{"compound": "alpha-Al2O3", "space_group": "R-3c", "system": "N on O's site next to interstitial H, charge 0, atom: Al with 5 O at 1.85 to 2.02 Å and 1 N at 1.88 Å, 1.9 Å from the defect", "method": "HSE06 ΔSCF on r2SCAN geometries", "remark": "such values missed their lab check, which had only other elements", "ΔEB(Al 2p) relative to the perfect crystal [eV]": -0.40}